* NaCuZr2F11 (P-1), neutral Ar interstitial, 30-atom cell: PBEsol+DMFT maximum long-time d-shell magnetic moment in the paramagnetic phase 0.974 μ_B, maximum instantaneous local moment of a d shell 0.990 μ_B
* Ti₅In (#38), (010) surface plane, 7.3 Å thick film: LDA electronic density of states near the Fermi level (within about 0.2 eV) 1.581 states/eV per atom
* NiPtSi₄ (#123): r²SCAN crystallographic density Dx 6.977 g/cm3, average nearest-neighbour interatomic distance 2.381 Å, mean interatomic distance between nickel and its 8 nearest neighbouring atoms 2.361 Å, mean interatomic distance between platinum and its 8 nearest neighbouring atoms 2.479 Å
* alpha-Np, (001) surface plane, 5.9 Å thick film: r²SCAN+SOC (remark: doubtful: it includes the strain energy of another functional's geometry) γ_surf 2.48 J/m^2